Ba2In2Se5 [Pbca] (temperature: 300) was studied in Boltzmann equation in PBEsol, where its mean width of the phonons, as a share of their frequency, at 300 K by the Boltzmann equation in PBEsol equals 2.22 % and its share of the lattice thermal conductivity that is tunnelling between modes at 300 K by the Boltzmann equation in PBEsol equals 27.95 %.
Within Boltzmann equation in r²SCAN, SrAl9ZrO15(BO3) [P63/m] is found to have a share of the lattice thermal conductivity that is tunnelling between modes at 300 K by the Boltzmann equation in r2SCAN of 14.19 %, a ratio of the best direction's lattice thermal conductivity to the worst's at 300 K by the Boltzmann equation in r2SCAN of 1.35, a lattice thermal conductivity in its worst direction at 300 K by the Boltzmann equation in r2SCAN of 6.34 W/(m K), a mean width of the phonons, as a share of their frequency, in r2SCAN at 300 K of 1.2 % and a mean lattice thermal conductivity in r2SCAN at 300 K of 7.08 W/(m K).
Be2SiO4 [R-3] was studied in Boltzmann equation in r²SCAN, where its ratio of the best direction's lattice thermal conductivity to the worst's at 300 K by the Boltzmann equation in r2SCAN equals 1.60, its lattice thermal conductivity in its worst direction at 300 K by the Boltzmann equation in r2SCAN equals 50.13 W/(m K), its mean width of the phonons, as a share of their frequency, in r2SCAN at 300 K equals 0.3 % and its mean lattice thermal conductivity at 300 K by the Boltzmann equation in r2SCAN equals 60.24 W/(m K).
Pd2Se3 [Pbcn] was studied in r²SCAN+rVV10, where its volume equals 19 Å³/atom.